## SrIr2Sb2 [P21/m]
r²SCAN results
reflectance (450 nm): 42 %
reflectance (550 nm): 50 %
reflectance (633 nm): 56 %
reflectance (650 nm): 57 %

## orthorhombic Ni6Cu5Ga [Immm, no. 71]
r²SCAN results
states at the Fermi level per eV per atom of its element (Ni 3d): 0.85
states at the Fermi level per eV per atom of its element (Cu 3d): 0.20
states at the Fermi level per eV per atom of its element (Ga 4s): 0.089
states at the Fermi level per eV per atom of its element (Ga 4p): 0.20

## GaCm3Br3 [Pm-3m]
r2SCAN+rVV10 results
volume: 29.1 Å³ per atom

## orthorhombic BaInAsO [Pmc21, no. 26]
r2SCAN + SOC results
r2SCAN gap with the coupling: 0.65 eV